When IrSiS [P21/c] is calculated with r2SCAN+rVV10, the modulus of rigidity (G) is 119 GPa and the Young's modulus is 294 GPa.

When MnAs2 [I212121] is calculated with r2SCAN meta-GGA, the modulus of rigidity (G) is 15 GPa and the Young's modulus is 41 GPa.

When MnFeB6 [P-6m2] is calculated with r2SCAN meta-GGA, the modulus of rigidity (G) is 203 GPa and the Young's modulus is 466 GPa.

We ran r2SCAN meta-GGA on Ca$_4$Nb$_2$O$_9$ [P3c1] and found that its modulus of rigidity (G) is 60 GPa and its Young's modulus is 158 GPa.

When ordered Hf$_{0.5}$Zr$_{0.5}$N [R$\bar{3}$m] is calculated with r2SCAN meta-GGA, the modulus of rigidity (G) is 160 GPa and the Young's modulus is 400 GPa.

When ScW2C3 [P63/mmc] is calculated with DFT (PBEsol), the modulus of rigidity (G) is 169 GPa and the Young's modulus is 430 GPa.

We ran r2SCAN meta-GGA on Sn5SeS4 [Cmc21] and found that its modulus of rigidity (G) is 16 GPa and its Young's modulus is 38 GPa.

When NF3·3HF [P1] is calculated with r2SCAN+rVV10, the modulus of rigidity (G) is 5 GPa and the Young's modulus is 12 GPa.

When Hf$_2$InB$_2$ [P$\bar{6}$m2] is calculated with r2SCAN meta-GGA, the modulus of rigidity (G) is 118 GPa and the Young's modulus is 283 GPa.

When TcAl$_2$ [P6$_2$22] is calculated with r2SCAN meta-GGA, the modulus of rigidity (G) is 76 GPa and the Young's modulus is 200 GPa.

When Zr$_5$BC$_4$ [I4/m] is calculated with r2SCAN meta-GGA, the modulus of rigidity (G) is 150 GPa and the Young's modulus is 365 GPa.

We ran r2SCAN+rVV10 on Zn2AuInSn2Te8 [C2/m] and found that its modulus of rigidity (G) is 13 GPa and its Young's modulus is 37 GPa.

We ran r2SCAN meta-GGA on MnCoB$_2$ [Pmc2$_1$] and found that its modulus of rigidity (G) is 155 GPa and its Young's modulus is 387 GPa.

When Co$_3$PtGa$_5$ [R3m] is calculated with r2SCAN meta-GGA, the modulus of rigidity (G) is 69 GPa and the Young's modulus is 180 GPa.

When MnTi$_2$O$_6$ [P4$_2$/mnm] is calculated with r2SCAN+U, the modulus of rigidity (G) is 121 GPa and the Young's modulus is 310 GPa.

When monoclinic aluminum niobate [C2/m] is calculated with r2SCAN meta-GGA, the modulus of rigidity (G) is 82 GPa and the Young's modulus is 216 GPa.